Task: estimate the r²SCAN result for tetragonal sodium magnesium arsenide (NaMgAs) (space group #129).
Answer: high-frequency dielectric constant ε∞ (r2SCAN) 6.63